Calculated properties

r2SCAN meta-GGA predicts that AlW6SiC4 (P-6m2, hexagonal) (uniaxial [1-100] strain of -2%) has a density of states N(E) averaged over approximately E_F ± 0.4 eV of 0.602 states/eV per atom.
PBE+D3(BJ) predicts that WTaS2Se2 (P3m1, trigonal) (biaxial ε_∥ = +1%, (0001) plane) has a density of states N(E) averaged over approximately E_F ± 0.4 eV of 0.342 states/eV per atom, a strain energy of 2.797 meV per atom and a direction-averaged in-plane stress σ_ip (positive for tension) of 2.417 GPa.
AM05 predicts that NbTa5C3N3 (Imm2, orthorhombic) has a density of states N(E) averaged over approximately E_F ± 0.4 eV of 0.323 states/eV per atom.
DFT (PBEsol) predicts that Fe3C (Pnma) has a density of states N(E) averaged over approximately E_F ± 0.4 eV of 0.972 states/eV per atom, a spin polarisation in the vicinity of the Fermi level of -5.50 % and a largest local spin magnetic moment μ_spin of 1.828 μB.